Crystal, Case, Method, Remark, Result
a-SiO2 with a surface OH coverage of 4.1 per nm², "reaction O-[C5H13O2Si]* + MoO2Cl2 → O-MoOCl2(O[C5H13O2Si])* at a full inhibitor layer of trimethoxy(propyl)silane (bound by Si(nPr)(OMe)3 + H* → SiC5H13O2* + CH4O; 2.8 per nm²), supercell area 1.45 nm², p_gas = 10 Pa", transition-state theory on rev-vdW-DF2//r2SCAN+rVV10, "not checked against measurements; one patch of a glass that a learned potential made; the product can fall back, so it assumes a further step that takes 1 s; the slab has a lower form; with estimated vibrations", "log10 of the site-normalized net reaction rate in s⁻¹ at 250 °C, with competing channels neglected -13.1; log10 of the site-normalized net reaction rate in s⁻¹ at 400 °C, with competing channels neglected -13.4; log10 of the site-normalized net reaction rate in s⁻¹ at 550 °C, with competing channels neglected -13.6"
bare Ru(0001), "reaction [C2H3O2]* + Ru(EtCp)(NC4H4) → EtCp* + [C2H3O2]Ru(NC4H4)* (Ru(EtCp)(NC4H4) = (ethylcyclopentadienyl)(pyrrolyl)ruthenium) at a full inhibitor layer of acetic acid (bound by AcOH → C2H3O2* + ½ H2; 7.6 per nm²), less one molecule per cell,, 1.57 nm² cell, gas at 10 Pa", transition-state theory on r2SCAN+rVV10, "not checked against measurements; from a constrained structure, not a true saddle; the final products' energy is unknown; with estimated vibrations", "log10 of the site-normalized net reaction rate in s⁻¹ at 150 °C, with competing channels neglected -52.1; log10 of the site-normalized net reaction rate in s⁻¹ at 250 °C, with competing channels neglected -42.4; log10 of the site-normalized net reaction rate in s⁻¹ at 350 °C, with competing channels neglected -35.7"
amorphous HfO2 with 6.7 OH per nm², "reaction HfCl4 → HfCl3* + Cl* at a full inhibitor layer of iodoethane (bound by EtI → C2H5* + I*; 1.7 per nm²), 1.19 nm² cell, gas at 10 Pa", transition-state theory on rev-vdW-DF2//r2SCAN+rVV10, "not checked against measurements; one patch of a glass that a learned potential made; the product can fall back, so it assumes a further step that takes 1 s; with estimated vibrations", "log10 of the site-normalized net reaction rate in s⁻¹ at 150 °C, with competing channels neglected -6.0; log10 of the site-normalized net reaction rate in s⁻¹ at 250 °C, with competing channels neglected -5.7; log10 of the site-normalized net reaction rate in s⁻¹ at 350 °C, with competing channels neglected -6.9"
β-Si3N4(0001) with surface group densities of 6.0 nm⁻² (OH) and 6.0 nm⁻² (NH), "reaction O-H* + Mo(C6H6)2 → O-Mo(C6H6)(C6H6·H)*, supercell area 1.50 nm², p_gas = 10 Pa", transition-state theory on ωB97M-V//r2SCAN+rVV10, "r2SCAN+rVV10 missed its lab check on sticking probabilities; a lower path may exist; a structure isn't fully relaxed; the product can fall back, so it assumes a further step that takes 1 s; the slab has a lower form", "log10 of the site-normalized net reaction rate in s⁻¹ at 150 °C, with competing channels neglected -12.3; log10 of the site-normalized net reaction rate in s⁻¹ at 250 °C, with competing channels neglected -12.1; log10 of the site-normalized net reaction rate in s⁻¹ at 350 °C, with competing channels neglected -12.4; log10 of the site-normalized net reaction rate in s⁻¹ at 450 °C, with competing channels neglected -12.5"
"W(110), with half a layer of O in threefold hollows (2×1)", "reaction aniline → C6H6N* + H* (by C-H scission, with the H going to the surface's O), 1.13 nm² cell, gas at 10 Pa", transition-state theory on optB88-vdW//r2SCAN+rVV10, "r2SCAN+rVV10 missed its lab check on sticking probabilities; the product can fall back, so it assumes a further step that takes 1 s; with estimated vibrations", "log10 of the site-normalized net reaction rate in s⁻¹ at 150 °C, with competing channels neglected -12.2; log10 of the site-normalized net reaction rate in s⁻¹ at 250 °C, with competing channels neglected -12.1; log10 of the site-normalized net reaction rate in s⁻¹ at 350 °C, with competing channels neglected -12.5; log10 of the site-normalized net reaction rate in s⁻¹ at 450 °C, with competing channels neglected -12.8"